Simulation summary

* (Te_S–V_S) pair, both in one S plane, in free-standing trigonal-prismatic (2H) monolayer WS2: r²SCAN+rVV10 stable defect charge q (E_F = midgap) 0.00 e